Formula  Space group  System  Functional  Result
Nb2Hf2CN3  P4/mmm  -  HSE03  density of states N(E) averaged over approximately EF ± 0.4 eV 0.363 states/eV per atom
CoSi4  I4/mmm  Ni incorporated on the Co sublattice (NiCo), substitution level 1/5  DFT (r2SCAN)  density of states N(E) averaged over approximately EF ± 0.4 eV 0.275 states/eV per atom
Nb2TiGe6  C222  Sn incorporated on the Ge sublattice (SnGe) (next to 5 Ge, 2 Nb and 3 Ti), substitution level 1/24  hybrid DFT (HSE06)  density of states N(E) averaged over approximately EF ± 0.4 eV 0.258 states/eV per atom
AgCuPd2Ni2  P-1  -  DFT (r2SCAN)  density of states N(E) averaged over approximately EF ± 0.4 eV 0.961 states/eV per atom; electron spin polarization in an energy window around EF -66.44 %; maximum site-projected spin moment 0.769 μB
Al2CuO4  I4_1/amd  -  LDA+U  density of states N(E) averaged over approximately EF ± 0.4 eV 0.421 states/eV per atom; electron spin polarization in an energy window around EF -87.05 %; maximum site-projected spin moment 0.577 μB
InNi4Ca2Si3  P-4m2  neutral Ca-site vacancy (VCa), simulation box of 30 atoms  HSEsol  density of states N(E) averaged over approximately EF ± 0.4 eV 0.416 states/eV per atom
Cd2GePbAs4  Fmm2  -  AM05  density of states N(E) averaged over approximately EF ± 0.4 eV 0.256 states/eV per atom
Nb3Ta2TiC3  R3  -  OFR2  density of states N(E) averaged over approximately EF ± 0.4 eV 0.551 states/eV per atom